Within r2SCAN, the (0001) surface of Zr4C2SCl3 (P-3m1) is found to have a surface energy of 0.03 J/m².
PtSbAs(010) surface (Pca21, orthorhombic) was studied in r²SCAN+rVV10, where its surface energy equals 1.19 J/m².
Within r2SCAN, the (01-11) surface plane of lithium actinium arsenide (Li3AcAs2) (P-3m1, trigonal) (remark: may be polar) is found to have a surface energy of 0.71 J/m².
Within r²SCAN+rVV10, ordered In0.25Al0.75Sb(230) surface (Pmn21, orthorhombic) is found to have a surface energy of 0.64 J/m².